Computed values

| Formula | Case | Theory | Remark | Result |
|---|---|---|---|---|
| zircon-type HfO₄Si | P_Si–Ti_Hf, ground-state structure at each charge state q | DD-r2SCAN | the supercell may bias an open shell's anisotropy; not checked against measurements | slope of the formation energy with tensile biaxial strain in the (001) plane (charge -1, Fermi level at the valence band top) -80 meV/%; slope of the formation energy with tensile strain under uniaxial stress along [100] (charge -1, Fermi level at the valence band top, minimum over orientations) -45 meV/%; slope of the formation energy with tensile strain under uniaxial stress along [100] (charge -1, Fermi level at the valence band top, maximum over orientations) -30 meV/% |
| the reactant complex of the gas-phase addition MoO2(acac)2 + BCl3 → MoO(BCl2O)(acac)2Cl | singlet; acac: acetylacetonate | PBE0-D3(BJ)//ωB97X-D3(BJ) (ωB97X-V for some structures) | not checked against measurements | enthalpy at 298 K relative to the separated reactants -87.2 kJ/mol |